Calculated properties

w-InN(10-10) surface, 15.3 Å film by r2SCAN -> ionization potential 5.2 eV
ZnSn3O4, isolated sheet by PBEsol (remark: doubtful) -> ionization potential 5.0 eV
TaNO(110) surface in C2/m, No. 12, 3.7 Å film by PBEsol -> ionization potential 6.4 eV
BiSc3Se2Te4, sheet by PBEsol (remark: doubtful) -> ionization potential 5.8 eV